Task: estimate the r²SCAN molecular dynamics result for the recoil ejection of OH from the surface of OH-bearing amorphous HfO2 with 6.7 OH per nm² (kick along the outward normal to the group OH as a whole, which has 2 O-Hf bonds to the surface and whose O lies 1.41 Å below the highest atom, 1.19 nm² cell at 0 K, one trajectory after a recoil of 8.147 eV) (remark: a learned potential made the glass).
Answer: outward normal displacement Δz of OH at 59.66 fs 3.55 angstrom, outward normal displacement Δz of OH at 71.66 fs 4.04 angstrom and outward normal displacement Δz of OH at 83.66 fs 4.51 angstrom